crystal; symmetry; theory; net moment [μB/atom]
orthorhombic RuO3; Immm; r2SCAN+rVV10; 0.09